GaSb (F-43m), recoiling Sb atom, bonded to 4 Ga, 144-atom cell at 0 K, kicked along [0.17 -1 0.01], 48° from pointing at a bonded neighbour, on a line that passes 1.8 Å from the Ga atom 4.8 Å ahead / r2SCAN molecular dynamics (remark: not checked against measurements; from the kinematics of one head-on collision with a free atom) / minimum Xe ion energy to give the threshold recoil (for any lasting damage) 15.0 eV / minimum electron energy to give the threshold recoil (for any lasting damage) 543 keV
CuAl₂ (I4/mcm), random substitution of aluminum by zinc, 24.8 defects per 100 lattice sites, i.e. 37% of the Al sublattice / r2SCAN on PBEsol geometries / density of states at the Fermi level 0.32 states/(eV atom)
amorphous SiO2 with 4.1 OH per nm², band of the symmetric C-H stretch of CH3 bonded to C (mixed with the antisymmetric C-H stretch of CH3 bonded to N; one mode per cell) at the reacting site after the step O-H* + (O)2Hf(NEtMe)2* → (O)3Hf(NEtMe)* + HNEtMe (earlier: Hf(NEtMe)4 binds at O-H and loses NEtMe as HNEtMe, then the grafted group loses NEtMe as HNEtMe to another O-H), 1.5 nm² cell / rev-vdW-DF2 (remark: not checked against measurements; one small patch, and a learned potential made the glass; the product may have lower forms) / infrared intensity (per cell, field normal to the surface) 0.1 km/mol
the reaction SiHCl3* → SiCl3* + H* on Si-terminated PtSi(011) (axes b < a < c) precovered with 3.8 CH3 per nm², 1.58 nm² cell / rev-vdW-DF2 (remark: this method missed its lab check on clean surfaces' barriers) / activation barrier from the adsorbed reactant 0.20 eV / energy of the transition state relative to the gas-phase reactant -0.28 eV / energy of the transition state less that on the clean surface, both relative to the gas -0.21 eV